Crystal; Case; Functional; Remark; Defect charge transition energy (+4/+2) above the valence band edge of orthorhombic Hf0.5Zr0.5O2 [eV]
oxygen vacancy with an added nitrogen atom near the interface of orthorhombic Hf0.5Zr0.5O2(100) deposited on amorphous Al2O3; z = 0.7 Å into amorphous Al2O3, with z = 0 at interface 1; r²SCAN; "one site in one model; the glass itself may hold the carrier; the passivant doesn't stay bonded at the defect; the defect moves or rebonds away from this site; includes a wider rearrangement of the stack; the same calculation in HSE06 missed its lab check"; 0.67